{"compound": "Nb3Te2", "space_group": "I4/mmm", "method": "DFT-r2SCAN", "min. plasma freq. over all directions [eV]": 1.73, "largest principal value of the plasma frequency tensor [eV]": 5.12, "root-mean-square band velocity at EF [10⁵ m/s]": 5.69, "ρλ product [10⁻¹⁶ Ω m²]": 16.6, "best-axis ρλ product [10⁻¹⁶ Ω m²]": 11.9, "ρ0λ along the worst transport axis [10⁻¹⁶ Ω m²]": 80.3}
{"compound": "K2PtTe2", "space_group": "Immm", "method": "DFT-HSE06", "calculated min. direct gap [eV]": 2.19}